Computed values

[HISS] hexagonal RuSnPb₇ in P6̄, no. 174 (remark: doubtful: the cell and its end members may not have kept one structure): alloy formation enthalpy from the P6̄2m parent compounds RuSn₈ and RuPb₈ = 30.54 meV per atom